First-principles data

- zinc-blende SiGe, Mn interstitial defect (Mn_i), an ordered alloy, charge +1, spin 2, about C3v symmetry, nucleus: Mn with 4 Si at 2.40 to 2.52 Å and 6 Ge at 2.81 to 2.83 Å, part of the defect and with the most spin: DD-PBE0 on HSE06 geometries (remark: not checked against measurements) e²Qq/h (⁵⁵Mn) -50.5 MHz
- anatase TiO2, Mn at the Ti position (MnTi), charge 0, spin 3/2, about D2d symmetry, nucleus: Mn with 6 O at 1.89 to 1.90 Å, part of the defect and with the most spin: DD-PBE0 on HSE06 geometries (remark: not checked against measurements) e²Qq/h (⁵⁵Mn) -16.5 MHz
- diamond-cubic Ge, substitutional Mn atom (MnGe), at the measured lattice, charge -1, spin 2, about Cs symmetry, nucleus: Mn with 4 Ge at 2.46 to 2.50 Å, part of the defect and with the most spin: HSE06 hybrid DFT (remark: not checked against measurements) e²Qq/h (⁵⁵Mn) 47.9 MHz, EFG asymmetry (Vxx − Vyy)/Vzz 0.16
- wurtzite GaN, H-Mn pair (H_i–Mn_Ga), charge 0, spin 5/2, about C3v symmetry, nucleus: Mn with 1 H at 1.90 Å and 4 N at 2.00 to 2.46 Å, part of the defect and with the most spin: PBEsol on HSE06 geometries (remark: not checked against measurements) e²Qq/h (⁵⁵Mn) 117 MHz